DFT results

MgSiN2 (No. 156), (0001) in-plane biaxial strain of +0.5% by RPBE -> min. optical phonon freq. at Γ (imag. as negative) 210.3 cm-1, average high-frequency dielectric constant 4.814, static refractive index n(0) averaged over directions 2.194
ZrSSe (No. 10) by PET-MAD-S 1.6+D3(BJ) (machine-learned potential) -> polycrystalline shear modulus in the Voigt-Reuss-Hill approximation 23.17 GPa, Hill-averaged Young's modulus 56.88 GPa